Computed values

compound & space group & system & measured & method & remark & result \\
\hline
CoMn7 & Fm-3m & - & - & SevenNet-0 (machine-learned potential) & not the ground state & bulk modulus B 261 GPa \\
cubic CrFe$_3$Te$_4$ & P-43m, #215 & -3% biaxial strain in the (001) plane & - & LDA & - & electronic density of states near the Fermi level (within about 0.2 eV) 1.457 states/eV per atom; spin polarization near the Fermi level -33.25 %; maximum local spin moment 2.216 μ_B \\
rhombohedral CdIn$_2$SiO$_6$ & R3, #146 & R3 order with 62% unlike pairs & - & HSE06 & - & density 6.949 g/cm3; mean NN distance 1.908 Å; unit-cell parameter a 5.398 Å; c 26.48 Å \\
sigma-Ta$_2$Al & P4$_2$/mnm, #136 & +1% uniaxial strain along [100] & unstrained Ta2Al (P42/mnm): band gap = 0 eV (metallic, no gap) & r2SCAN & - & calculated energy band gap 0.00 eV \\
orthorhombic Sc$_7$Ni$_2$Te$_2$ & Imm2, #44 & - & - & r2SCAN & - & unit-cell parameter a 3.670 Å; b 14.35 Å; c 8.998 Å; density 4.816 g/cm3; mean NN distance 2.713 Å; minimum first-shell coordination distance d$_{min}$ of Ni 2.592 Å \\
cubic Ir$_7$Sb & Fm-3m, #225 & - & - & r2SCAN & - & volume per atom 14.9 Å^3/atom \\
monoclinic MgBe$_3$Ge$_4$P$_8$ & C2, #5 & -2.25% biaxial strain in the (001) plane & - & HSE06 & - & calculated energy band gap 1.46 eV \\
BaMg2LaFe & P4/mmm & -1% biaxial strain in the (001) plane & - & r2SCAN & - & electronic density of states near the Fermi level (within about 0.2 eV) 0.838 states/eV per atom; strain energy per atom 1.187 meV atom⁻¹; avg. in-plane stress (+ = tension) -0.668 GPa \\
orthorhombic ScWO$_4$ & Cmmm, #65 & - & - & HSE06 & - & bulk modulus B 227 GPa \\
monoclinic TaNb$_3$Co$_2$Si$_4$ & C2, #5 & - & - & r2SCAN & - & Debye temperature from elastic constants 568.6 K \\
rhombohedral TiVMo$_2$O$_6$ & R3, #146 & +2% uniaxial strain along [0001] & - & r2SCAN & doubtful & spin polarization near the Fermi level -36.35 %; strain energy per atom 2.305 meV atom⁻¹ \\
trigonal SrMnSO$_6$ & P312, #149 & - & - & PBEsol & - & formation energy from the elements -1.85 eV atom⁻¹ \\
triclinic C$_{16}$H$_{48}$Ge$_4$Al$_2$P$_2$ & P-1, #2 & - & - & BLYP+D3(BJ) & doubtful: it includes the strain energy of another functional's geometry & formation energy from the elements -0.19 eV atom⁻¹ \\
Pt4Ni3PdAu4Ga4 & I4mm & - & - & r2SCAN & - & formation energy from the elements -0.31 eV atom⁻¹ \\
delafossite LaCuO$_2$ & - & -3% biaxial strain in the (11-20) plane & - & PBEsol & - & strain energy per atom 20.02 meV atom⁻¹; avg. in-plane stress (+ = tension) -6.150 GPa \\
cubic RhPtAgAl & F-43m, #216 & - & - & PET-OMat-S (machine-learned potential) & - & frequency of the lowest Γ-point optical mode (negative values denote imaginary frequencies) 106.6 cm⁻¹ \\
tetragonal URuSn$_5$ & P4/mmm, #123 & - & - & optB86b-vdW & - & magnetization M 0.33 Bohr magnetons per atom \\
monoclinic C$_{10}$H$_8$BrN$_3$O$_2$ & P2$_1$/m, #11 & +1% biaxial strain in the (001) plane & - & GW (G0W0 from r2SCAN) & - & calculated direct band gap 4.986 eV \\
monoclinic SrPbBi$_4$O$_8$ & Cm, #8 & - & - & r2SCAN & - & average electron effective mass 0.51 m₀ \\
orthorhombic Au$_3$Ag$_2$Zn & Cmmm, #65 & - & - & OFR2 & - & electronic density of states near the Fermi level (within about 0.4 eV) 0.275 states/eV per atom \\
cubic nickel germanate (Ni$_2$GeO$_4$) & Fd-3m, #227 & +3% uniaxial strain along [110], other dimensions held & - & PBEsol+DMFT & - & calculated energy band gap 3.98 eV \\
Cd₄Hg₂SSeTe₄ & C222 & +1% biaxial (001) strain at constant perpendicular cell length & - & Stillinger-Weber (force field) & - & strain energy per atom 2.010 meV atom⁻¹; avg. in-plane stress (+ = tension) 1.016 GPa \\
tetragonal LiAgCrO$_4$ & I-4, #82 & +3.6% uniaxial strain along [001] & - & GW (G0W0 from HSE06) & - & calculated energy band gap 4.71 eV \\
orthorhombic CoAgCu$_6$ & Pmm2, #25 & - & - & r2SCAN & - & volume per atom 12.2 Å^3/atom \\